First-principles data

r²SCAN run on rhombohedral Al4P3Sb (R3m), +2.4% [0001] uniaxial strain (remark: without LO-TO splitting) finished: top optical phonon = 444 cm-1
r²SCAN run on rhombohedral Ra2LaSbO6 (R-3) (remark: doubtful; without LO-TO splitting) finished: top optical phonon = 721 cm-1
MACE-MPA-0 (machine-learned potential) run on tetragonal Ti4Cd3Hg (I4/mmm) (remark: without LO-TO splitting) finished: top optical phonon = 215 cm-1
HSE06 run on monoclinic Tl3In2Cl2Br3 (Cm), +1.2% isotropic strain within the (001) plane (remark: without LO-TO splitting) finished: top optical phonon = 113 cm-1
HSE06 run on tetragonal Li4Co (I4/m) (remark: without LO-TO splitting) finished: top optical phonon = 374 cm-1
MACE-MPA-0 (machine-learned potential) run on Pd3Al (Pm-3m), on the lattice of Pd3In (remark: without LO-TO splitting) finished: top optical phonon = 156 cm-1
GGA-PBEsol run on CsNaS (R-3m) (remark: without LO-TO splitting) finished: top optical phonon = 223 cm-1
GGA-PBEsol run on rhombohedral Ti2Pd2GeSi (R3m), ε_biax = +2.4% in the (0001) plane, all other strains zero (remark: without LO-TO splitting) finished: top optical phonon = 303 cm-1
HSE06 run on orthorhombic Ti2AgAl3 (Cmmm), +0.75% isotropic strain within the (010) plane (remark: without LO-TO splitting) finished: top optical phonon = 330 cm-1
GGA-PBEsol run on cubic Nb3Ru (Fm-3m) (remark: without LO-TO splitting) finished: top optical phonon = 236 cm-1
GGA-PBEsol run on orthorhombic ZrTiGe2O8 (Immm), external pressure of 10 GPa (remark: without LO-TO splitting) finished: top optical phonon = 858 cm-1
PET-OMat-S (machine-learned potential) run on orthorhombic TaTiCN (Pmm2) (remark: without LO-TO splitting) finished: top optical phonon = 595 cm-1
r²SCAN run on Ti2MoRu (P4/mmm) (remark: without LO-TO splitting) finished: top optical phonon = 329 cm-1
PET-OMat-S (machine-learned potential) run on NiSnGe (F-43m) (remark: without LO-TO splitting) finished: top optical phonon = 175 cm-1
GGA-PBEsol run on orthorhombic LaZnGa (Imm2) (remark: without LO-TO splitting) finished: top optical phonon = 193 cm-1
HSE06+D3 run on monoclinic AlBr2 (C2/m), fixed GaBr2 cell (remark: without LO-TO splitting) finished: top optical phonon = 487 cm-1